Simulation summary

With BEEF-vdW, we obtain for a v_{Se}[0] center (next to 1 Ga and 3 Zn) in CuZn2GaSe4 (space group R3m) (32-atom simulation cell, with respect to the elemental phases) (remark: doubtful: it includes the strain energy of another functional's geometry) a defect formation energy of 1.36 eV.
Calculations on a v_{Cu}[0] center (site 3 of 3) in PtCu3 (space group C2/m) (copper-rich, 32 atoms/cell) with r²SCAN yield a defect formation energy of 1.36 eV.
Calculations on a v_{Rh}[0] center in BaRhPtIn2 (space group P4/nmm) (30-atom simulation cell, with respect to the elemental phases) with MACE-MPA-0 (machine-learned potential) yield a defect formation energy of 0.38 eV.
With PET-OMat-S (machine-learned potential), we obtain for a neutral In vacancy (site 2 of 2) in CaIn2PbBr6 (space group R3) (30-atom cell, from the pure elements) a defect formation energy of 1.02 eV.
With GAM, we obtain for a v_{Ni}[0] center (next to 2 Mo and 10 Ni) in MoNi8 (space group I4/mmm) (molybdenum-rich, 27 atoms/cell) (remark: doubtful: it includes the strain energy of another functional's geometry) a defect formation energy of 2.33 eV.
With r2SCAN+D3(BJ), we obtain for a v_{Al}[0] center (site 1 of 2) in In3Al2P5 (space group Cm) (30-atom simulation cell, with respect to the elemental phases) a defect formation energy of 4.61 eV.
Calculations on a Co_{Ag}[0] center (next to 6 Ag, 3 Co and 3 Cu) in Co2Ag2Cu (space group R3m) (35-atom simulation cell, with respect to the elemental phases) with GGA-PBEsol yield a defect formation energy of 0.02 eV.
With r²SCAN, we obtain for a v_{Si}[0] center (site 2 of 7) in GeSi5 (space group C222) (silicon-rich, 48 atoms/cell) (remark: doubtful) a defect formation energy of 3.78 eV.
Calculations on a neutral Y vacancy in CaLa9Y2 (space group P4/mmm) (24-atom cell, from the pure elements) with r²SCAN yield a defect formation energy of 1.24 eV.
With GGA-PBEsol, we obtain for a v_{P}[0] center in B6N5P (space group Pmm2) (48-atom simulation cell, with respect to the elemental phases) a defect formation energy of 0.66 eV.
Calculations on a Sn_{Se}[0] center (site 2 of 2) in a sheet of Sn3S2Se4 (27-atom simulation cell, with respect to the elemental phases) with MACE-MPA-0 (machine-learned potential) yield a defect formation energy of 1.13 eV.
Calculations on a v_{Se}[0] center (site 1 of 2) in CaMg5Se6 (space group C2/m) (36-atom simulation cell, with respect to the elemental phases) with GGA-PBEsol yield a defect formation energy of 4.01 eV.